compound & space group & case & functional & remark & result \\
\hline
dititanium nitride & P42/mnm & S_i center, most stable, S-for-N kick-out, S surrounded by 6 Ti, host N relaxed off lattice sites, μ_S from H2S with loss of H2 & r²SCAN & not checked against measurements; the lowest interstitial has a host atom off its site, which may take a high barrier to reach; in the undisturbed crystal it would dissolve less, bind to vacancies more strongly and perhaps move faster & solution energy (without zero-point energy) 0.06 eV; solution energy (with zero-point energy) 0.00 eV \\
Al & Fm-3m & Ti on Al's site & optB86b-vdW on r²SCAN geometries & not checked against measurements & solution energy (against bulk Ti) -1.01 eV \\
iridium(IV) oxide & P42/mnm & Pd_i center & PBEsol on r²SCAN geometries & not checked against measurements & solution energy (against bulk Pd) 5.37 eV \\
tantalum heminitride & P-31m & P_i center, most stable, P-for-N kick-out, P surrounded by 6 Ta, host N relaxed off lattice sites, μ_P from PH3 with loss of H2 & r²SCAN & not checked against measurements; the lowest interstitial has a host atom off its site, which may take a high barrier to reach; in the undisturbed crystal it would dissolve less, bind to vacancies more strongly and perhaps move faster & solution energy (without zero-point energy) 2.33 eV; solution energy (with zero-point energy) 2.18 eV \\
dipalladium silicide & P-62m & Co_Si center, most stable of the symmetry-inequivalent sites, chemical-potential limits from the pure elements or the onset of spontaneous vacancies, other compounds neglected & PBEsol on r²SCAN geometries & not checked against measurements & solution energy (Pd-rich, Co from bulk Co) 0.71 eV; solution energy (Si-rich, Co from bulk Co) 3.01 eV \\
Ta4N5 & I4/m & Re_Ta center, chemical-potential range limited by precipitation of the pure elements or by vacancies forming spontaneously, without other compounds as competing phases & r²SCAN & not checked against measurements & solution energy (Ta-rich, Re from bulk Re) 3.35 eV; solution energy (N-rich, Re from bulk Re) 1.40 eV \\
Ti2AlC & P63/mmc & V_Ti–N complex, 2 Al and 2 Ti around N, a single Al shifted from its regular site to one normally occupied by Ti, counting the energy to form the vacancy, N2 gas as the N source, removed Ti placed in a pure Ti reservoir & r²SCAN & not checked against measurements & solution energy (without zero-point energy) 2.91 eV; solution energy (with zero-point energy) 2.92 eV \\
hafnium diboride & P6/mmm & Al_i center & optB86b-vdW on r²SCAN geometries & not checked against measurements; may not be converged with the cell's size; it pushes an atom of B off its site & solution energy (against bulk Al) 9.01 eV \\